oxygen vacancy near the a-La2O3/a-SiO2 interface (within non-crystalline La2O3, 3.1 Å from interface no. 1) was studied in TASK (remark: one site in one model; a lower structure may be missing; the same calculation in HSE06 missed its lab check), where its E(+2/+1) − EV, with EV of amorphous La2O3 equals 3.49 eV.